ScInSe₃ (P2/m) / HSE06 / volume 32 Å³/atom
MgZnTe₂ (Pmn2₁), +3% uniaxial strain along [100] / HSE06 / calculated smallest direct gap 2.473 eV / energy relative to the unstrained cell 4.081 meV/atom / uniaxial stress, positive in tension 1.411 GPa
NbSn₂ (Fddd), +1.6% biaxial strain in the (001) plane, other dimensions held / PBEsol / calculated band gap 0.0 eV; vs measured: unstrained NbSn2 (Fddd): band gap 0 eV (a metal, no gap)
C₄H₁₀N₄O₂ (P-1), at 4 GPa / r2SCAN0 / calculated smallest direct gap 7.534 eV
ZnSc₂O (R-3m), on the lattice of MgSc2O / r2SCAN / density of states within about 0.2 eV of the Fermi level 0.672 states/eV per atom / mean Fermi velocity 3.360 10⁵ m/s / shear modulus (Hill average) 41.90 GPa / Young's modulus (Hill average) 99.93 GPa / elastic constant C11 142.3 GPa / elastic constant C12 28.10 GPa
NaCaScF₆ (P3) / RPA@r2SCAN / formation energy -3.9 eV/atom
hexagonal Pd₂Si, +0.75% uniaxial strain along [11-20] / r2SCAN / density of states within about 0.2 eV of the Fermi level 0.199 states/eV per atom / energy relative to the unstrained cell 0.200 meV/atom / uniaxial stress, positive in tension 0.656 GPa
Sc2GaAlN4 (I-4) / MACE-MPA-0 (machine-learned potential) / formation energy -1.2 eV/atom
EuCo₄P₃ (P4/mmm), +2% biaxial strain in the (001) plane / PBEsol / volume 13 Å³/atom
Ag₂SiS₃ (Cc) / HSE06 / lattice constant a 6.677 Å / lattice constant b 12.35 Å / lattice constant c 6.437 Å / density 4.386 g/cm³ / mean distance to the nearest neighbour 2.245 Å / β of the conventional cell 104.1 °; vs measured: Ag2SiS3 (monoclinic, P21/c): density 4.3988 g/cm³ (calculated from X-ray cell)
LiNdSe2 (R-3m) / B3PW91 / largest spin moment on one atom 2.862 μB
Ca2Ni6SnC (R-3m) / BLYP (remark: doubtful: it includes the strain energy of another functional's geometry) / formation energy -0.2 eV/atom
Fe₁₄CoCd (Cmmm), +2.4% biaxial strain in the (001) plane, other dimensions held / PET-OMat-S (machine-learned potential) / energy relative to the unstrained cell 14.56 meV/atom / mean in-plane stress, positive in tension 7.734 GPa
Mg₂SiO₄ (P-3m1), -1.6% biaxial strain in the (0001) plane / rigid-ion Morse (force field) / energy relative to the unstrained cell 3.758 meV/atom / mean in-plane stress, positive in tension -3.627 GPa
HfV₃Al₂C₂ (P3m1), on the lattice of HfV3In2C2 / GAM / density of states within about 0.2 eV of the Fermi level 0.642 states/eV per atom
Pb₇HgSe₇Te (P3m1) / PBEsol / volume 35 Å³/atom